CsCl-type nickel monoaluminide by r²SCAN + Boltzmann transport with electron-phonon scattering (remark: this method missed its lab check on Hall coefficients for a constant mean free path) => 295 K ordinary Hall coeff. (low field, − for electrons, + for holes) 0.359 ×10⁻¹⁰ m³/C, lattice-scattering-limited Hall mobility at 295 K 6.8 cm²/Vs